Calculated properties

## Ru(0001) with subsurface interstitial O, the most weakly bound atom of an adsorbed layer of 5.2 O atoms/nm² (3 per cell), with the others left on the surface, most stable site up to 2.15 Å deep
RPBE on rescaled rev-vdW-DF2 geometries results
remark: the same calculation in rev-vdW-DF2 missed its lab check on pure metals
ΔE vs. O(ads): 3.22 eV

## reaction Si(OH)3-OSiH3 + HF + CH3COOH (aq, Si-O cleavage, SiO2 cluster model), 3 further explicit waters, etchant at 1 mol/L, its parts already together, associative path
LC-ωPBE-D3(BJ)/SMD//B3LYP-D4 results
remark: this method missed its lab check; the change with temperature is unreliable
log10 of the reaction rate per bond in 1/s from the Eyring equation at 80 °C with the preassociated etchant complex at 1 M: 3.9

## Si adatom on fcc Ir(100), one per surface cell, 118 Å² surface cell
LAK + Boltzmann transport results
remark: the same calculation in r2SCAN missed its lab check
drift-momentum loss fraction 1 − p on electron scattering (specular = 0): 0.411
surface-scattering contribution to the resistivity–thickness product per surface, thick-film limit: 3.09 μΩ cm nm
effective diffuse-scattering area per defect: 17.2 Å²
increase in ρt over the clean surface, normalized to 1 defect per nm²: 1.29 μΩ cm nm

## rearranged form of fluorinated rutile TiO2(110), with terminal F and bridging F, after replacing 3.5 O per nm² by 2 F each, removal of one surface atom as TiF4(g), 1.15 nm² cell
rev-vdW-DF2//r2SCAN+rVV10 results
remark: not checked against measurements; a rebuilt layer, which a real surface needn't reach; an upper bound; sensitive to the slab's thickness
ΔE_removal at the most favorable site found, with any ligands drawn from the surface: 1.04 eV